{"formula": "Co3Ni3Rh2", "sg": "Pmmn, No. 59", "xc": "r2SCAN", "V/N [A^3/atom]": 11.6}
{"formula": "NbVW2", "sg": "Immm, No. 71", "xc": "r2SCAN", "V/N [A^3/atom]": 15.7}